DFT results

With vdW-DF2, we obtain for CH3 on a distorted clean cubic TaN(100) surface (molecular adsorption, coverage 0.65 nm⁻²) (remark: the thin slab distorts; the surface is metastable, as it has a lower form) a shortest bond length between an C atom of the adsorbate and an Ta atom of the surface of 2.24 Å.